r2SCAN+rVV10 run on Pd2CsCl5 (Pnma) finished: Pd–Cl nearest-neighbor distance = 2.27 Å, Cs–Cl nearest-neighbor distance = 3.48 Å
r2SCAN+rVV10 run on Sr4N2Cl5 (Immm) finished: shortest N–N bond length = 1.34 Å, Sr–N nearest-neighbor distance = 2.47 Å, Sr–Cl nearest-neighbor distance = 2.91 Å
r2SCAN+rVV10 run on HgCaSrP2 (Cmc2_1) finished: Hg–P nearest-neighbor distance = 2.59 Å, Ca–P nearest-neighbor distance = 2.85 Å, Sr–P nearest-neighbor distance = 3.04 Å
r2SCAN meta-GGA run on Zn4Au6Ag (I-42m) finished: Au–Zn nearest-neighbor distance = 2.55 Å, Ag–Au nearest-neighbor distance = 2.67 Å
r2SCAN+rVV10 run on Bi3ZnBa (Pmn2_1) finished: Zn–Bi nearest-neighbor distance = 2.74 Å, Ba–Bi nearest-neighbor distance = 3.40 Å
r2SCAN meta-GGA run on Al3PdIrNiZr3 (P-6) finished: Ni–Al nearest-neighbor distance = 2.46 Å, Pd–Al nearest-neighbor distance = 2.74 Å, Zr–Ir nearest-neighbor distance = 2.74 Å
r2SCAN+rVV10 run on AcLiNI (R3m) finished: Li–N nearest-neighbor distance = 1.88 Å, Ac–N nearest-neighbor distance = 2.46 Å, Li–I nearest-neighbor distance = 2.77 Å
r2SCAN meta-GGA run on SnAu4Ag5 (C2/m) finished: Ag–Au nearest-neighbor distance = 2.87 Å, Au–Sn nearest-neighbor distance = 2.96 Å
r2SCAN meta-GGA run on Ga12PdSc4 (Im-3m) finished: Pd–Ga nearest-neighbor distance = 2.47 Å, shortest Ga–Ga bond length = 2.69 Å, Sc–Ga nearest-neighbor distance = 2.94 Å
r2SCAN meta-GGA run on ScPO4 (Cmcm) finished: P–O nearest-neighbor distance = 1.51 Å, Sc–O nearest-neighbor distance = 2.03 Å
r2SCAN+rVV10 run on IrTlNa2Cl8 (P2/m) finished: Ir–Cl nearest-neighbor distance = 2.34 Å, Tl–Cl nearest-neighbor distance = 2.54 Å, Na–Cl nearest-neighbor distance = 2.67 Å
r2SCAN meta-GGA run on ScMnCu4Al2 (P4/mmm) finished: Cu–Al nearest-neighbor distance = 2.57 Å, Mn–Cu nearest-neighbor distance = 2.57 Å, Sc–Cu nearest-neighbor distance = 2.67 Å